orthorhombic Ca2Fe2P2CN [Imma, #74] was studied in DFT-r2SCAN, where its V/N equals 14.0 Å³ per atom.